We ran r2SCAN on the (011) surface of Ca2SiO4 (space group P21/c) (ending in CaO over Ca) and found that its filled surface states above valence top is 0.78 eV, its empty surface states below conduction bottom is 0.81 eV and its tensile surface stress averaged over directions is -0.8 N/m.

When the (100) surface of AgGaGeO4 (space group I-4) (ending in O over O and AgGaGe) is calculated with r2SCAN, the filled surface states above valence top is 0.50 eV and the tensile surface stress averaged over directions is -0.3 N/m.

When the (110) NiP2O6 surface (space group C2/c) (top layer a half-occupied layer of Ni, then Ni and O) is calculated with r2SCAN+U, the filled surface states above valence top is 0.15 eV, the empty surface states below conduction bottom is 1.66 eV and the tensile surface stress averaged over directions is -0.4 N/m.

We ran r2SCAN on the (110) KDyC2O6 surface (space group C2/c) (top layer O, then K) (remark: 4f levels left out) and found that its filled surface states above valence top is 0.65 eV and its tensile surface stress averaged over directions is 0.7 N/m.

When the (001) surface of BiCuSF2 (space group Cmcm) (ending in half a plane of Cu over F) is calculated with r2SCAN, the filled surface states above valence top is 0.45 eV and the tensile surface stress averaged over directions is 0.4 N/m.

When the (010) YPSe3S surface (space group P-1) (top layer a half-occupied layer of S, then Y) is calculated with r2SCAN+rVV10, the filled surface states above valence top is 0.10 eV and the tensile surface stress averaged over directions is -0.2 N/m.

We ran r2SCAN on the (102) surface of La2MoO6 (space group I-42m) (ending in O (out of LaO) over La (out of LaO) and O) and found that its filled surface states above valence top is 0.23 eV, its empty surface states below conduction bottom is 0.11 eV and its tensile surface stress averaged over directions is 2.1 N/m.

We ran r2SCAN on the (001) CdSiP2 surface (space group I-42d) (top layer a half-occupied layer of P, then CdSi) and found that its filled surface states above valence top is 0.37 eV, its empty surface states below conduction bottom is 0.41 eV and its tensile surface stress averaged over directions is 1.5 N/m.

We ran r2SCAN on the (001) Na2NbO6As surface (space group C2/c) (top layer a half-occupied layer of O, then O, NaOAs, Nb, 2 O, O, 2 Na, O, 2 O, Nb, NaOAs, O, 2 O and O) and found that its filled surface states above valence top is 0.51 eV and its tensile surface stress averaged over directions is 0.3 N/m.

When the (110) Mn2BaSi2O7 surface (space group C2/c) (top layer O, then O and O) is calculated with r2SCAN+U, the filled surface states above valence top is 0.39 eV and the tensile surface stress averaged over directions is 0.3 N/m.

We ran r2SCAN on the (31-1) surface of Ag2TiO3 (space group C2/c) (ending in half a plane of O over half a plane of O and Ag) and found that its filled surface states above valence top is 0.10 eV and its tensile surface stress averaged over directions is 0.4 N/m.

When the (001) high-temperature tetragonal CuLa2O4 surface (top layer O, then La) is calculated with r2SCAN, the filled surface states above valence top is 0.29 eV and the tensile surface stress averaged over directions is 4.2 N/m.

When the (010) WYO4 surface (space group Cmmm) (top layer O, then YWO2) is calculated with r2SCAN+U, the filled surface states above valence top is 1.06 eV, the empty surface states below conduction bottom is 0.14 eV and the tensile surface stress averaged over directions is 1.5 N/m.

When the (11-20) surface of Sc2(CN2)3 (space group R-3c) (ending in CN4 over 2 C) is calculated with r2SCAN, the filled surface states above valence top is 1.01 eV and the tensile surface stress averaged over directions is 0.4 N/m.

We ran r2SCAN on the (010) olivine-type GaYCaO4 surface (top layer a half-occupied layer of Ca, then O) and found that its filled surface states above valence top is 0.65 eV, its empty surface states below conduction bottom is 0.28 eV and its tensile surface stress averaged over directions is 0.9 N/m.

We ran r2SCAN on the (010) OsInCa2O6 surface (space group P2_1/c) (top layer O, then O) and found that its filled surface states above valence top is 0.17 eV, its empty surface states below conduction bottom is 0.30 eV and its tensile surface stress averaged over directions is -0.1 N/m.

When the (311) Al2ZnS4 surface (space group Fd-3m) (top layer a half-occupied layer of Al, then 3 S) is calculated with r2SCAN, the filled surface states above valence top is 0.99 eV and the tensile surface stress averaged over directions is 0.3 N/m.

We ran r2SCAN on the (100) spinel Mg2GeO4 surface (top layer a half-occupied layer of Mg2O4, then Ge) and found that its filled surface states above valence top is 1.46 eV and its tensile surface stress averaged over directions is -0.5 N/m.

We ran r2SCAN on the (101) surface of NbVO5 (space group Pnma) (ending in O over 2 O and V) and found that its filled surface states above valence top is 1.85 eV and its tensile surface stress averaged over directions is 0.6 N/m.

When the (110) Zn4B6O13 surface (space group I-43m) (top layer a half-occupied layer of B, then 2 O) is calculated with r2SCAN, the filled surface states above valence top is 0.43 eV and the tensile surface stress averaged over directions is -0.7 N/m.

When the (112) CuSrF4 surface (space group I4/mcm) (top layer F, then 2 F, F and Sr2Cu2) is calculated with r2SCAN, the filled surface states above valence top is 0.46 eV, the empty surface states below conduction bottom is 1.26 eV and the tensile surface stress averaged over directions is 1.2 N/m.

When the (011) surface of Ba2ZrF8 (space group Pnma) (ending in F over Ba, F, F and 2 F) is calculated with r2SCAN, the filled surface states above valence top is 0.14 eV and the tensile surface stress averaged over directions is -0.1 N/m.

When the (21-32) CaSr2O3 surface (space group P-3m1) (top layer CaSr2O3, then CaSr2O3) is calculated with r2SCAN, the filled surface states above valence top is 0.26 eV, the empty surface states below conduction bottom is 0.68 eV and the tensile surface stress averaged over directions is 0.7 N/m.

We ran r2SCAN+U on the (01-1) SrZnNiP2O8 surface (space group P-1) (top layer 2 O, then O) and found that its filled surface states above valence top is 0.46 eV, its empty surface states below conduction bottom is 0.10 eV and its tensile surface stress averaged over directions is 0.8 N/m.